First-principles data

Formula, Symmetry, System, Theory, Remark, Result
AgLa2P2O, C2/m, hydrogen interstitial, HSE06, -, transition level above valence band (+1/-1) 0.24 eV; transition level below conduction band (+1/-1) 0.34 eV
Sr2IrZn3Sn4, P-4m2, -, r2SCAN, -, quadrupole coupling size (Ir) 104 MHz; highest NQR line (Ir) 52.2 MHz
TiRuRhIr, Pmmm, 193Ir Mössbauer spectrum, r2SCAN, -, quadrupole splitting (Ir) -1.10 mm/s; field gradient Vzz (Ir) -6.42 ×10²¹ V/m²; field gradient's asymmetry (Ir) 0.86
anti-Th3P4-type Bi3Nd4, -, -, r²SCAN+rVV10, -, field gradient Vzz (Bi) 17.0 ×10²¹ V/m²; field gradient's asymmetry (Bi) 0.00; quadrupole coupling size (Bi) 174 MHz; highest NQR line (Bi) 29.0 MHz
AlCd2AgO4, I-42m, -, r2SCAN, -, "rms displacement at 298 K (Ag, c) 0.272 Å; rms displacement at 298 K (Ag, perpendicular to c) 0.138 Å; rms displacement at 298 K (Cd, c) 0.133 Å; rms displacement at 298 K (Cd, perpendicular to c) 0.109 Å; rms displacement at 298 K (Al, c) 0.100 Å; rms displacement at 298 K (Al, perpendicular to c) 0.092 Å"
Nb2BaN4, Cc, -, r2SCAN, -, hole polaron mass 7.5 m_e
FeMn3N3, P63/mmc, -, r²SCAN + SOC, -, "orbital moments (spins along c, Mn) 0.003 μB; orbital moments (spins along c, Fe) 0.022 μB; orbital moments (spins along a, Mn) -0.002 μB; orbital moments (spins along a, Fe) 0.045 μB"
MgCdTe2, P-4m2, "Mn on Mg's site, in the growth that favours it most", r²SCAN+rVV10 with HSE06 band edges, further charges may be stable, formation energy with Fermi level at valence band top (charge +2) 0.40 eV; formation energy with Fermi level at valence band top (charge +1) 0.16 eV; formation energy with Fermi level at valence band top (charge 0) 0.09 eV